Calculated properties

| Formula | Case | Functional | Remark | Result |
|---|---|---|---|---|
| amorphous InGaZnO4 (cooled at 270 K/ps) | O atom (bonded to 2 In and 1 Ga; 2.49 Å from the defect) at interstitial H (charge -1; as a hydroxyl; nearest metals Zn at 2.1 Å, Ga at 2.3 Å, Ga at 2.5 Å, In at 2.9 Å and In at 3.2 Å) | DFT-r2SCAN | not checked against measurements; a learned potential made the glass; metals trap two of the electrons, and in HSE06 such forms are almost never as stable as charge +1; includes a lasting rearrangement of the glass; without the cell's charged background, about 0.2 eV higher per unit of positive charge; with the core hole its sign may differ | initial-state contribution to the O 1s binding energy shift from the average over O atoms in the defect-free film -0.18 eV; initial-state O 1s core-level binding energy shift relative to the same atom in the defect-free structure -0.49 eV |
| gaseous GaH3(thf) | name: trihydrido(tetrahydrofuran)gallium | PBE0-D3(BJ)//ωB97X-D3(BJ) | not checked against measurements | VIE 9.64 eV; ionization energy (adiabatic) 8.50 eV |
| hexagonal BN | H interstitial (H<sub>i</sub>), at the experimental lattice parameters, charge state -1, C_3v symmetry | RPBE | - | d(H–B) at the defect 1.208 angstrom |
| single gas-phase pair of neutral S and Ga atoms | lowest-energy state found, classical scattering from the repulsive branch, as a function of c.m. collision energy | scalar-relativistic ωB97M-V | not checked against measurements | momentum-transfer cross section at 100 eV 3.22 Å²; momentum-transfer cross section at 300 eV 1.88 Å²; momentum-transfer cross section at 1000 eV 0.982 Å²; momentum-transfer cross section at 3000 eV 0.464 Å² |
| single Rh adatom on the Ta(110) surface | - | r2SCAN+rVV10 | - | nearest-neighbor Ta distance at the saddle point of the minimum-barrier hop 2.40 angstrom; elevation above the unadsorbed surface's outermost atom at the activated state of the easiest hop 1.83 angstrom; q<sub>Bader</sub> at the saddle point of the easiest hop -0.91 e; magnitude of the adatom's Hirshfeld spin moment at the transition state of the lowest-barrier hop 0.00 Bohr magnetons |
| a-SiO<sub>2</sub> | one Kr atom, single-cell bottleneck in a ring containing 7 silicon and 7 oxygen atoms, center-to-nearest-atom distance 2.19 Å in the pristine glass, closest approach 2.63 Å between Kr and O, evaluated at the transition state | r2SCAN+rVV10 | a learned potential made the glass | Bader charge on Kr 0.01 e; displacement of the most displaced atom of the amorphous host 0.47 angstrom; glass strain energy 0.71 eV |
| (100) face of ZrO<sub>2</sub> in the polar o-phase (Pca2_1) | polar axis c, bare, lowest termination found | r2SCAN+rVV10 | not checked against measurements | surface energy 1.77 J/m² |
| (111)-oriented silicon in which every top surface atom carries one H atom | etch step (*Si)GeHCl2 → *SiH + GeCl2(g) (GeCl2 leaving), in-plane cell area of 1.15 nm² | HSE06-D3(BJ)//r2SCAN+rVV10 with a CCSD(T) cluster correction | r2SCAN+rVV10 missed its lab check on desorption | rxn energy (to sep. products) 1.04 eV; E<sub>des</sub> of the gaseous product 0.43 eV |